DFT results

triclinic La5C2Cl9 [P-1, #2]
functional: r2SCAN meta-GGA
nearest-neighbour C–C distance: 1.47 Å
nearest-neighbour bond length d(La–C): 2.35 Å
nearest-neighbour bond length d(La–Cl): 2.86 Å